Calculated properties

| crystal | case | theory | remark | result |
|---|---|---|---|---|
| amorphous InGaZnO_x (In/Ga/Zn molar ratio 3/1/1) | In atom (bonded to 5 O; 3.82 Å from the defect) at interstitial H (charge -1; as H on metal; nearest metals Zn at 1.6 Å, In at 2.3 Å, In at 2.6 Å, Zn at 3.7 Å and Ga at 3.7 Å) | r²SCAN | such values missed their lab check, which had only other elements; a learned potential made the glass; usually not the lowest form at this charge; includes a lasting rearrangement of the glass | quadrupole coupling C_Q of ¹¹⁵In -198 MHz; field-gradient asymmetry η 0.64 |
| indium zinc oxide (amorphous, 5 In per 1 Zn) | In atom (bonded to 5 O at 2.07 to 2.49 Å), no defects, quench #6 | HSE06 on r2SCAN geometries | such values missed their lab check, which had only other elements; a learned potential made the glass | quadrupole coupling C_Q of ¹¹⁵In 214 MHz |
| indium gallium oxide (amorphous, 3 In per 1 Ga) | In atom (bonded to 6 O; 3.17 Å from the defect) at interstitial H (charge +1; as a hydroxyl; nearest metals Ga at 2.4 Å, In at 2.6 Å, In at 2.7 Å, In at 2.9 Å and In at 3.1 Å) | LAK on r2SCAN geometries | such values missed their lab check, which had only other elements; a learned potential made the glass | quadrupole coupling C_Q of ¹¹⁵In 148 MHz |
| amorphous InGaZnO_x (In/Ga/Zn molar ratio 3/2/1) | In atom (bonded to 5 O; 3.56 Å from the defect) at an O vacancy (charge +2; the missing O was bonded to 4 In; nearest metals In at 2.3 Å, In at 2.4 Å, In at 2.6 Å, In at 2.7 Å and Ga at 3.3 Å) | HSE06 on r2SCAN geometries | such values missed their lab check, which had only other elements; a learned potential made the glass; the structure isn't a minimum in HSE06 | quadrupole coupling C_Q of ¹¹⁵In -207 MHz |
| amorphous InGaZnO_x (In/Ga/Zn molar ratio 2/1/1) | In atom (bonded to 5 O; to 6 O without the defect; 2.62 Å from the defect) at an O vacancy (charge 0; the missing O was bonded to 1 In and 2 Ga; nearest metals Ga at 1.1 Å, Ga at 1.7 Å, In at 2.6 Å, In at 3.0 Å and Zn at 3.3 Å) | LAK on r2SCAN geometries | such values missed their lab check, which had only other elements; a learned potential made the glass | quadrupole coupling C_Q of ¹¹⁵In -275 MHz |
| amorphous InGaZnO_x (In/Ga/Zn molar ratio 2/3/1) | In atom (with a share of the trapped electrons; neighbours O at 2.16, 2.21 and 2.33 Å; H at 1.91 Å; nearest metal Ga at 2.55 Å; 1.74 Å from the defect) at an O vacancy holding one H (charge -1; as H on metal; the missing O was bonded to 2 In, 1 Ga and 1 Zn; nearest metals In at 1.7 Å, Zn at 2.2 Å, Ga at 2.3 Å, In at 3.1 Å and Ga at 3.4 Å) | r²SCAN | such values missed their lab check, which had only other elements; a learned potential made the glass; it may ionize in a larger cell; metals trap two of the electrons, and in HSE06 such forms are almost never as stable as charge +1 | quadrupole coupling C_Q of ¹¹⁵In 175 MHz; field-gradient asymmetry η 0.39 |
| amorphous InGaZnO_x (In/Ga/Zn molar ratio 3/1/2) | In atom (bonded to 5 O and 1 H; to 6 O without the defect; 2.07 Å from the defect) at an O vacancy holding one H (charge -1; as H on metal; the missing O was bonded to 1 In, 1 Ga and 2 Zn; nearest metals Ga at 2.0 Å, Zn at 2.1 Å, Zn at 2.1 Å, In at 2.5 Å and Ga at 3.3 Å) | HSE06 on r2SCAN geometries | such values missed their lab check, which had only other elements; a learned potential made the glass; it may ionize in a larger cell; metals trap two of the electrons, and in HSE06 such forms are almost never as stable as charge +1 | quadrupole coupling C_Q of ¹¹⁵In -174 MHz |
| amorphous In-Ga oxide (In:Ga = 1:1) | In atom (bonded to 5 O; 2.46 Å from the defect) at an O vacancy (charge 0; the missing O was bonded to 3 In and 1 Ga; nearest metals Ga at 1.5 Å, In at 2.0 Å, In at 2.4 Å, In at 2.5 Å and Ga at 3.5 Å) | LAK on r2SCAN geometries | such values missed their lab check, which had only other elements; a learned potential made the glass | quadrupole coupling C_Q of ¹¹⁵In -320 MHz |
| amorphous In-Ga oxide (In:Ga = 1:2) | In atom (bonded to 5 O at 2.05 to 2.22 Å), defect-free, quenched sample 4 | r²SCAN | such values missed their lab check, which had only other elements; a learned potential made the glass | quadrupole coupling C_Q of ¹¹⁵In -195 MHz; field-gradient asymmetry η 0.57 |
| amorphous InGaZnO_x (In/Ga/Zn molar ratio 10/1/1) | In atom (bonded to 6 O at 2.11 to 2.26 Å), no defects, quench #7 | HSE06 on r2SCAN geometries | such values missed their lab check, which had only other elements; a learned potential made the glass | quadrupole coupling C_Q of ¹¹⁵In -103 MHz |
| amorphous InGaZnO_x (In/Ga/Zn molar ratio 1/2/1) | In atom (bonded to 4 O; 3.83 Å from the defect) at an O vacancy holding one H (charge +1; as H on metal; the missing O was bonded to 1 In and 2 Ga; nearest metals Ga at 1.6 Å, Ga at 2.8 Å, In at 2.8 Å, In at 2.9 Å and Zn at 3.2 Å) | r²SCAN | such values missed their lab check, which had only other elements; a learned potential made the glass | quadrupole coupling C_Q of ¹¹⁵In 201 MHz; field-gradient asymmetry η 0.68 |
| indium gallium oxide (amorphous, 2 In per 1 Ga) | In atom (with a share of the trapped electrons; neighbours O at 2.15, 2.16, 2.21, 2.29 and 2.50 Å; nearest metal In at 3.01 Å; 2.0 Å from the defect) at an O vacancy (charge 0; the missing O was bonded to 3 In and 1 Ga; nearest metals In at 2.0 Å, In at 2.1 Å, In at 2.1 Å, Ga at 2.3 Å and Ga at 4.0 Å) | r²SCAN | such values missed their lab check, which had only other elements; a learned potential made the glass; it may ionize in a larger cell | quadrupole coupling C_Q of ¹¹⁵In -160 MHz; field-gradient asymmetry η 0.47 |